r2SCAN gives Sc2Ag2C (R-3m) an electronic DOS in a window of about ±0.2 eV centered on the Fermi energy of 0.402 states/eV per atom. r²SCAN+SOC predicts that the (001) surface of W2Mo5 (I4/mmm) (11.0 Å film) (remark: doubtful) has an electronic DOS in a window of about ±0.2 eV centered on the Fermi energy of 0.790 states/eV per atom.